Simulation summary

| Crystal | Symmetry | Theory | Volume per atom [Å3/atom] |
|---|---|---|---|
| ZrP₅ | P2₁/m | r²SCAN | 18.1 |